Computed values

Formula, Space group, Functional, Result
Hf₃AlN, No. 63, r2SCAN, shortest Hf–N distance 2.24 angstrom; shortest Hf–Al distance 2.84 angstrom
CaLaRh₂Ga₄, No. 38, r2SCAN, shortest Rh–Ga distance 2.53 angstrom; shortest La–Rh distance 2.75 angstrom; shortest Ca–Rh distance 2.83 angstrom
HfZrMnRh, P4mm, r2SCAN, shortest Hf–Mn distance 2.73 angstrom; shortest Zr–Mn distance 2.74 angstrom; shortest Hf–Rh distance 2.81 angstrom
YZrPt2, Amm2, r2SCAN, shortest Y–Pt distance 2.79 angstrom; shortest Zr–Pt distance 2.84 angstrom
Y8As3PTe4, R-3m, r²SCAN+rVV10, shortest Y–P distance 2.81 angstrom; shortest Y–As distance 2.85 angstrom; shortest Y–Te distance 3.11 angstrom
C₁₆H₈Br₂F₄N₂, No. 2, r²SCAN+rVV10, shortest C–H distance 1.08 angstrom; shortest C–F distance 1.33 angstrom; shortest C–N distance 1.33 angstrom; closest C–C contact distance 1.39 angstrom; shortest C–Br distance 1.87 angstrom
SrAs₂P, No. 12, r2SCAN, closest P–P contact distance 2.26 angstrom; shortest As–P distance 2.33 angstrom; shortest Sr–As distance 3.11 angstrom
C7H5N, C2/c, r²SCAN+rVV10, shortest C–H distance 1.08 angstrom; closest C–C contact distance 1.21 angstrom; shortest C–N distance 1.34 angstrom
C₁₂H₈CuIN₂, No. 2, r²SCAN+rVV10, shortest H–C distance 1.08 angstrom; shortest N–C distance 1.33 angstrom; closest C–C contact distance 1.36 angstrom; shortest N–Cu distance 2.05 angstrom; shortest Cu–I distance 2.56 angstrom
Cs2InW3O12, R-3m, r2SCAN, shortest W–O distance 1.87 angstrom; shortest In–O distance 2.14 angstrom; shortest Cs–O distance 3.19 angstrom
Li₂UI₆, No. 163, r²SCAN+rVV10, shortest Li–I distance 3.00 angstrom; shortest U–I distance 3.01 angstrom
Pd₆ZnAs₂, No. 12, r2SCAN, shortest Pd–As distance 2.53 angstrom; shortest Pd–Zn distance 2.60 angstrom
Ca₃MnN₄, No. 31, r2SCAN, shortest Mn–N distance 1.70 angstrom; shortest Ca–N distance 2.20 angstrom
Nb₆MoCo, No. 139, r2SCAN, shortest Nb–Co distance 2.76 angstrom; shortest Nb–Mo distance 2.76 angstrom; closest Nb–Nb contact distance 2.82 angstrom
CsRbGa₂As₂O₇, No. 44, r2SCAN, shortest As–O distance 1.76 angstrom; shortest Ga–O distance 1.81 angstrom; shortest Rb–O distance 2.86 angstrom; shortest Cs–O distance 3.19 angstrom
Sr₂Co(PO₄)₂, No. 14, r²SCAN+U, shortest P–O distance 1.52 angstrom; shortest Co–O distance 2.03 angstrom; shortest Sr–O distance 2.44 angstrom
CoPaF6, R-3, r²SCAN+U, shortest Co–F distance 2.03 angstrom; shortest Pa–F distance 2.21 angstrom
Sc(NO₃)₂(OH)·3H₂O, No. 2, r²SCAN+rVV10, shortest H–O distance 0.97 angstrom; shortest N–O distance 1.21 angstrom; shortest Sc–O distance 2.06 angstrom
MgHfNiPt, No. 216, r2SCAN, shortest Hf–Pt distance 2.74 angstrom; shortest Mg–Ni distance 2.74 angstrom
Ba₄SnP, No. 15, r2SCAN, shortest Ba–P distance 3.17 angstrom; shortest Ba–Sn distance 3.52 angstrom
Ra2PuSnO6, Fm-3m, r2SCAN, shortest Sn–O distance 2.08 angstrom; shortest Pu–O distance 2.22 angstrom; shortest Ra–O distance 3.04 angstrom
C8H10Cd2N4O10S, P-1, r²SCAN+rVV10, shortest O–H distance 0.98 angstrom; shortest N–H distance 1.03 angstrom; shortest C–H distance 1.08 angstrom; shortest C–O distance 1.25 angstrom; shortest C–N distance 1.31 angstrom; closest C–C contact distance 1.37 angstrom
FeNi6Zn2, P-62m, r2SCAN, shortest Fe–Ni distance 2.40 angstrom; shortest Ni–Zn distance 2.40 angstrom
Mg2NbB6, P6/mmm, r2SCAN, closest B–B contact distance 1.77 angstrom; shortest Nb–B distance 2.45 angstrom; shortest Mg–B distance 2.46 angstrom
MgGa₅Al, No. 123, r2SCAN, shortest Ga–Al distance 2.70 angstrom; shortest Mg–Ga distance 2.86 angstrom
Ca2Pt4AuSi3, P-4m2, r2SCAN, shortest Pt–Si distance 2.29 angstrom; shortest Pt–Au distance 2.65 angstrom; shortest Ca–Pt distance 3.09 angstrom
RbKAg2Br4, I222, r²SCAN+rVV10, shortest Ag–Br distance 2.52 angstrom; shortest K–Br distance 3.26 angstrom; shortest Rb–Br distance 3.39 angstrom
Ca₃PtIn₃Si₂, No. 189, r2SCAN, shortest In–Si distance 2.79 angstrom; shortest Pt–In distance 2.85 angstrom; shortest Ca–Pt distance 3.02 angstrom
Li₂AuTl, No. 216, r2SCAN, shortest Li–Au distance 2.85 angstrom; shortest Li–Tl distance 2.85 angstrom
Fe₂GaO₂(BO₃), No. 55, r²SCAN+U, shortest B–O distance 1.37 angstrom; shortest Fe–O distance 1.97 angstrom; shortest Ga–O distance 1.98 angstrom
Ba₃Ca, No. 123, r2SCAN, shortest Ba–Ca distance 4.17 angstrom; closest Ba–Ba contact distance 4.38 angstrom
Mn₄Ge₇, No. 116, r2SCAN, shortest Mn–Ge distance 2.44 angstrom